Simulation summary

| Compound | Symmetry | Method | Result |
|---|---|---|---|
| BaNiO2 | Cmcm, No. 63 | r2SCAN | D_calc 6.04 g/cm³; energy above the lowest-energy combination of other phases -80 meV per atom; cohesive energy of the solid 5.16 eV atom⁻¹ |
| RaBaCuSi | Pmmn | r2SCAN | D_calc 5.89 g/cm³; energy above the lowest-energy combination of other phases 51 meV per atom; cohesive energy of the solid 3.25 eV atom⁻¹; DOS(E_F) 0.48 per eV per atom |
| LuPt | Pm-3m | PBE | D_calc 15.20 g/cm³; energy above the lowest-energy combination of other phases 40 meV per atom; cohesive energy of the solid 6.08 eV atom⁻¹; DOS(E_F) 0.51 per eV per atom |
| AcPt2Ge | Cmcm, No. 63 | r2SCAN | D_calc 13.10 g/cm³; energy above the lowest-energy combination of other phases -12 meV per atom; cohesive energy of the solid 5.76 eV atom⁻¹; DOS(E_F) 0.50 per eV per atom |